When orthorhombic Ca4SiGeO8 [Cmmm, no. 65] is calculated with hybrid DFT (HSE06), the density is 4.152 g/cm³, the mean distance to the nearest neighbour is 1.950 Å, the lattice constant a is 5.160 Å, the lattice constant b is 11.69 Å, the lattice constant c is 5.159 Å and the mean distance from Si to its 6 nearest neighbours is 1.788 Å.

We ran DFT (PBEsol) on the (110) surface of monoclinic Al2Zn2Au5 [C2/m, no. 12] (slab thickness = 8.2 Å) and found that its work function is 4.56 eV.

When a neutral O vacancy (site 4 of 6) in triclinic ZnKB3O6 [P-1, no. 2] (pure-element reservoirs, 44-atom supercell) is calculated with MACE-MPA-0 (machine-learned potential), the defect formation energy is 6.17 eV.

We ran DFT (PBEsol) on a neutral P-on-In antisite defect (site 2 of 2) in monoclinic AlIn3P2As2 [C2, no. 5] (32 atoms/cell) (remark: doubtful) and found that its net spin moment of the cell is 0.177 μB and its largest spin moment on one atom is 0.022 μB.

We ran DFT (r2SCAN) on the (100) surface of tetragonal ordered In0.8Ga0.2As [I-4, no. 82] (slab thickness = 14.2 Å) and found that its mean distance to the nearest neighbour is 2.591 Å, its distance between the film's outermost nuclei is 12.95 Å and its shortest distance between two atoms is 2.474 Å.

We ran r²SCAN+rVV10 on Pb substituting for Sc (site 3 of 3) in B-type Sc2O3 [C2/m] (1 in 12) and found that its substitution energy is 8.56 eV.

We ran hybrid DFT (HSE06) on rhombohedral Ca3Sr2Ba2 [R-3m, no. 166] and found that its density of states within about 0.4 eV of the Fermi level is 1.208 states/eV per atom.

When the (110) surface of tetragonal ZrMg [P4/nmm, no. 129] (slab thickness = 10.8 Å) is calculated with r²SCAN+SOC, the density of states within about 0.2 eV of the Fermi level is 1.042 states/eV per atom.

We ran hybrid DFT (HSE06) on a Cd atom occupying an Ag lattice site (site 1 of 2) in monoclinic Ag2SiS3 [Cc, no. 9] (substitution level 1/12) and found that its calculated widest gap near the Fermi level is 1.340 eV, its calculated gap between filled and empty levels is 0.636 eV, its net spin moment of the cell is 0.998 μB and its largest spin moment on one atom is 0.192 μB.

We ran DFT (r2SCAN) on tetragonal V5B2P [I4/mcm, no. 140] and found that its density of states within about 0.4 eV of the Fermi level is 0.333 states/eV per atom.

When the (110) surface of tetragonal SnTe3 [P4/mmm, no. 123] (slab thickness = 15.7 Å) is calculated with DFT (r2SCAN) (remark: doubtful), the surface energy is 0.16 J/m2.

We ran DFT (PBEsol) on monoclinic BaLi2SiSSe3 [Cm, no. 8] and found that its mean electron mass is 0.40 m_e.